Calculated properties

PbCdH4 (lead cadmium hydride) (space group No. 123) was studied in TPSS (remark: doubtful: it includes the strain energy of another functional's geometry), where its formation energy from the elements equals 0.5 eV per atom.